Calculated properties

According to ωB97M-V/C-PCM//B3LYP-D4, the Ge–H oxidation reaction of Ge(GeH₃)₃-H (a model cluster for germanium) with the ClO⁻ ion in aqueous solution (extra explicit H2O: 3, etchant: 1 mol/L, mechanism: one-step oxidation) (remark: this method missed its lab check) has a Gibbs energy of the reactant complex relative to the separated reactants (25 °C) of 45.2 kJ/mol, a Gibbs energy of the transition state relative to the separated reactants (Ge-O forms, H-O forms, Ge-H breaks and O-Cl breaks, 25 °C) of 115.6 kJ/mol and a Gibbs energy of the product complex relative to the separated reactants (25 °C) of -309.2 kJ/mol.
According to LC-ωPBE-D3(BJ)/SMD//B3LYP-D4, the aqueous cleavage of the Si-Si bond of SiF3-SiH2SiH3 (a cluster model of silicon) by water (3 further explicit waters, in pure water, associative path) (remark: this method missed its lab check) has a Gibbs energy of the reactant complex relative to the separated reactants (25 °C) of 22.4 kJ/mol, a Gibbs energy of the first transition state relative to the separated reactants (Si-O forms and H transfer, 25 °C) of 49.8 kJ/mol, a Gibbs energy of the intermediate relative to the separated reactants (adduct, 25 °C) of 4.8 kJ/mol, a Gibbs energy of the second transition state relative to the separated reactants (Si-Si breaks and 3 H transfers, 25 °C) of 100.8 kJ/mol and a Gibbs energy of the product complex relative to the separated reactants (25 °C) of -85.0 kJ/mol.
At the PBE0-D3(BJ)/SMD//B3LYP-D4 level, hydrolytic cleavage of the Si-O linkage of Si(CF₃)(OH)₂-OSiH₃ by H₃O⁺(aq) (cluster model, low-k film or silane monolayer) (explicit solvation by 3 further H2O, 1 mol dm⁻³ etchant, by an associative mechanism) (remark: this method missed its lab check; probably too high, as the hydronium must stay beside the bond) shows a Gibbs energy of the reactant complex relative to the separated reactants (25 °C) of 29.8 kJ/mol, a Gibbs energy of the first transition state relative to the separated reactants (Si-O forms, 25 °C) of 60.5 kJ/mol, a Gibbs energy of the first intermediate relative to the separated reactants (adduct, 25 °C) of 55.5 kJ/mol, a Gibbs energy of the second transition state relative to the separated reactants (H transfer, 25 °C) of 76.9 kJ/mol, a Gibbs energy of the second intermediate relative to the separated reactants (adduct, 25 °C) of 80.6 kJ/mol and a Gibbs energy of the third transition state relative to the separated reactants (Si-O breaks and H transfer, 25 °C) of 85.8 kJ/mol.
According to PBE0-D3(BJ)/SMD//B3LYP-D4, the aqueous cleavage of the Si-O bond of Si(OH)2-O in the ring Si(OH)2O(SiH2O)4 (a cluster model of SiO2) by H2F3⁻ (3 further explicit waters, etchant at 1 mol/L, associative path) (remark: this method missed its lab check) has a Gibbs energy of the reactant complex relative to the separated reactants (25 °C) of 5.5 kJ/mol, a Gibbs energy of the first transition state relative to the separated reactants (Si-F forms and H transfer, 25 °C) of 44.1 kJ/mol, a Gibbs energy of the intermediate relative to the separated reactants (adduct, 25 °C) of 28.9 kJ/mol, a Gibbs energy of the second transition state relative to the separated reactants (Si-O breaks and 2 H transfers, 25 °C) of 40.9 kJ/mol and a Gibbs energy of the product complex relative to the separated reactants (25 °C) of -0.6 kJ/mol.
At the LC-ωPBE-D3(BJ)/SMD//B3LYP-D4 level, the aqueous cleavage of the Si-O bond of Si(OH)2-O in the ring Si(OH)2O(SiH2O)3 (a cluster model of SiO2) by HF2⁻ with NH4⁺ (1 M pre-complexed etchant, +3 explicit H2O, associative route) (remark: this method missed its lab check) shows a Gibbs energy of the reactant complex relative to the separated reactants (25 °C) of 16.1 kJ/mol, a Gibbs energy of the first transition state relative to the separated reactants (Si-F forms and H transfer, 25 °C) of 46.8 kJ/mol, a Gibbs energy of the first intermediate relative to the separated reactants (adduct, 25 °C) of 33.0 kJ/mol, a Gibbs energy of the second intermediate relative to the separated reactants (adduct, 25 °C) of 45.6 kJ/mol, a Gibbs energy of the third transition state relative to the separated reactants (Si-O breaks, 25 °C) of 48.2 kJ/mol and a Gibbs energy of the product complex relative to the separated reactants (25 °C) of 15.4 kJ/mol.
At the ωB97M-V/C-PCM//B3LYP-D4 level, the aqueous cleavage of the Si-O bond of Si-OH at a bridgehead of the cage Si(OSiH2O)3SiH (a cluster model of SiO2) by H3PO4 (explicit solvation by 3 further H2O, 1 mol dm⁻³ etchant, by an associative mechanism) (remark: this method missed its lab check) shows a Gibbs energy of the reactant complex relative to the separated reactants (25 °C) of 23.6 kJ/mol, a Gibbs energy of the first transition state relative to the separated reactants (Si-O forms, 25 °C) of 60.6 kJ/mol, a Gibbs energy of the first intermediate relative to the separated reactants (adduct, 25 °C) of 52.1 kJ/mol, a Gibbs energy of the second intermediate relative to the separated reactants (adduct, 25 °C) of 62.5 kJ/mol, a Gibbs energy of the third transition state relative to the separated reactants (Si-O breaks, 25 °C) of 63.6 kJ/mol and a Gibbs energy of the product complex relative to the separated reactants (25 °C) of 13.2 kJ/mol.
According to ωB97M-V/C-PCM//B3LYP-D4, the aqueous oxidation of the Si-Ge bond of Si(OH)-Ge at a corner of a ten-atom cage cut from silicon and capped with H, as on a (111) face, with Si elsewhere (a cluster model of SiGe) by H2O2 (reactants plus 3 explicit H2O, etchant conc. 1 M, multistep oxidative route) (remark: this method missed its lab check) has a Gibbs energy of the reactant complex relative to the separated reactants (25 °C) of 28.2 kJ/mol, a Gibbs energy of the first intermediate relative to the separated reactants (adduct, 25 °C) of 80.7 kJ/mol, a Gibbs energy of the second transition state relative to the separated reactants (H transfer, 25 °C) of 89.5 kJ/mol, a Gibbs energy of the second intermediate relative to the separated reactants (adduct, 25 °C) of 69.7 kJ/mol, a Gibbs energy of the third transition state relative to the separated reactants (Ge-O forms, Si-Ge breaks, O-O breaks and 3 H transfers, 25 °C) of 89.9 kJ/mol and a Gibbs energy of the product complex relative to the separated reactants (25 °C) of -413.5 kJ/mol.
At the r2SCAN-D4/SMD//B3LYP-D4 level, the aqueous cleavage of the Si-N bond of Si(OH)3-NHSiH3 (a cluster model of silicon nitride) by OH⁻ (1 further explicit water, etchant at 1 mol/L, associative path) (remark: this method missed its lab check; with so few waters the separated reactants lie too high, so the etchant seems too reactive) shows a Gibbs energy of the reactant complex relative to the separated reactants (25 °C) of -30.6 kJ/mol, a Gibbs energy of the first transition state relative to the separated reactants (Si-O forms and H transfer, 25 °C) of 20.8 kJ/mol, a Gibbs energy of the first intermediate relative to the separated reactants (adduct, 25 °C) of -13.5 kJ/mol, a Gibbs energy of the second transition state relative to the separated reactants (H transfer, 25 °C) of 15.3 kJ/mol, a Gibbs energy of the second intermediate relative to the separated reactants (adduct, 25 °C) of 17.8 kJ/mol and a Gibbs energy of the product complex relative to the separated reactants (25 °C) of -56.8 kJ/mol.
At the DLPNO-CCSD(T)/CBS//B3LYP-D4 plus ωB97M-V/SMD solvation level, the aqueous cleavage of the Si-O bond of Si(OSiH3)F2-OSiH3 (a cluster model of SiO2) by acid hydrolysis with H3O⁺ (2 further explicit waters, etchant at 1 mol/L, associative path) (remark: this method missed its lab check; probably too high, as the hydronium must stay beside the bond) shows a Gibbs energy of the reactant complex relative to the separated reactants (25 °C) of 38.0 kJ/mol, a Gibbs energy of the first transition state relative to the separated reactants (Si-O forms, 25 °C) of 83.7 kJ/mol, a Gibbs energy of the first intermediate relative to the separated reactants (adduct, 25 °C) of 79.7 kJ/mol, a Gibbs energy of the second transition state relative to the separated reactants (H transfer, 25 °C) of 83.6 kJ/mol, a Gibbs energy of the second intermediate relative to the separated reactants (adduct, 25 °C) of 82.1 kJ/mol and a Gibbs energy of the third intermediate relative to the separated reactants (adduct, 25 °C) of 88.0 kJ/mol.
According to PBE0-D3(BJ)/SMD//B3LYP-D4, the aqueous cleavage of the Si-O bond of Si(OSiH3)(OH)2-OSiH3 (a cluster model of SiO2) by H3PO4 (no further explicit waters, etchant at 1 mol/L, associative path) (remark: this method missed its lab check) has a Gibbs energy of the reactant complex relative to the separated reactants (25 °C) of 11.0 kJ/mol, a Gibbs energy of the first transition state relative to the separated reactants (Si-O forms and H transfer, 25 °C) of 75.0 kJ/mol, a Gibbs energy of the intermediate relative to the separated reactants (adduct, 25 °C) of 64.1 kJ/mol and a Gibbs energy of the product complex relative to the separated reactants (25 °C) of 20.2 kJ/mol.
At the PBE0-D3(BJ)/SMD//B3LYP-D4 level, the breaking of the Si-N bond by H₂F₃⁻(aq) in SiN_x modeled as the cluster Si(OH)F₂-NHSiH₃ (explicit solvation by 3 further H2O, 1 mol dm⁻³ etchant, by an associative mechanism) (remark: this method missed its lab check) shows a Gibbs energy of the reactant complex relative to the separated reactants (25 °C) of 10.8 kJ/mol, a Gibbs energy of the first transition state relative to the separated reactants (Si-F forms, 25 °C) of 31.5 kJ/mol, a Gibbs energy of the first intermediate relative to the separated reactants (adduct, 25 °C) of 2.8 kJ/mol, a Gibbs energy of the second transition state relative to the separated reactants (2 H transfers, 25 °C) of 8.7 kJ/mol, a Gibbs energy of the second intermediate relative to the separated reactants (adduct, 25 °C) of -12.6 kJ/mol and a Gibbs energy of the product complex relative to the separated reactants (25 °C) of -45.0 kJ/mol.
At the ωB97M-V/SMD//B3LYP-D4 level, the Ge-Ge bond of the germanium cluster model Ge(GeH₃)₂(OH)-GeH₃ undergoing oxidation by H₂O₂ plus NH₃ in aqueous solution (3 more explicit waters, c(etchant) = 1 mol/L, etchant preassembled, oxidation in multiple steps) (remark: this method missed its lab check) shows a Gibbs energy of the reactant complex relative to the separated reactants (25 °C) of 17.2 kJ/mol, a Gibbs energy of the intermediate relative to the separated reactants (adduct, 25 °C) of 38.7 kJ/mol, a Gibbs energy of the second transition state relative to the separated reactants (Ge-O forms, Ge-Ge breaks, O-O breaks and H transfer, 25 °C) of 108.3 kJ/mol and a Gibbs energy of the product complex relative to the separated reactants (25 °C) of -345.6 kJ/mol.
At the PBE0-D3(BJ)/SMD//B3LYP-D4 level, Si-Si oxidation in the SiHF₂-SiH₃ silicon cluster model by H₂SO₅(aq) (3 more explicit waters, c(etchant) = 1 mol/L, etchant preassembled, oxidation in multiple steps) (remark: this method missed its lab check) shows a Gibbs energy of the reactant complex relative to the separated reactants (25 °C) of 26.6 kJ/mol, a Gibbs energy of the intermediate relative to the separated reactants (adduct, 25 °C) of 45.3 kJ/mol, a Gibbs energy of the second transition state relative to the separated reactants (Si-O forms, Si-Si breaks, O-O breaks and H transfer, 25 °C) of 58.6 kJ/mol and a Gibbs energy of the product complex relative to the separated reactants (25 °C) of -505.5 kJ/mol.
According to DLPNO-CCSD(T)/CBS//B3LYP-D4 plus ωB97M-V/SMD solvation, the aqueous cleavage of the Si-H bond of SiF3-H by water (helped by NH3) (3 further explicit waters, etchant at 1 mol/L, associative path) (remark: this method missed its lab check) has a Gibbs energy of the reactant complex relative to the separated reactants (25 °C) of 36.9 kJ/mol, a Gibbs energy of the first intermediate relative to the separated reactants (adduct, 25 °C) of -31.7 kJ/mol, a Gibbs energy of the second transition state relative to the separated reactants (Si-O forms, 25 °C) of 7.2 kJ/mol, a Gibbs energy of the second intermediate relative to the separated reactants (adduct, 25 °C) of 6.8 kJ/mol, a Gibbs energy of the third transition state relative to the separated reactants (Si-H breaks and 3 H transfers, 25 °C) of 71.8 kJ/mol and a Gibbs energy of the product complex relative to the separated reactants (25 °C) of -117.8 kJ/mol.
According to LC-ωPBE-D3(BJ)/SMD//B3LYP-D4, Si–O bond cleavage in SiH(GeH₃)₂-OH (a cluster model of SiGe) by HF together with H₃O⁺ in aqueous solution (1 M pre-complexed etchant, +3 explicit H2O, associative route) (remark: this method missed its lab check) has a Gibbs energy of the reactant complex relative to the separated reactants (25 °C) of 16.2 kJ/mol, a Gibbs energy of the first transition state relative to the separated reactants (Si-F forms and 3 H transfers, 25 °C) of 44.1 kJ/mol, a Gibbs energy of the intermediate relative to the separated reactants (adduct, 25 °C) of 17.3 kJ/mol and a Gibbs energy of the product complex relative to the separated reactants (25 °C) of 5.7 kJ/mol.
At the ωB97M-V/SMD//B3LYP-D4 level, aqueous hydrolysis of the B-N bond in the boron nitride cluster model B(OH)₂-NHBH₂ (+3 explicit H2O, pure H2O, associative) (remark: this method missed its lab check) shows a Gibbs energy of the reactant complex relative to the separated reactants (25 °C) of 14.8 kJ/mol, a Gibbs energy of the second transition state relative to the separated reactants (3 H transfers, 25 °C) of 101.2 kJ/mol and a Gibbs energy of the second intermediate relative to the separated reactants (adduct, 25 °C) of 65.9 kJ/mol.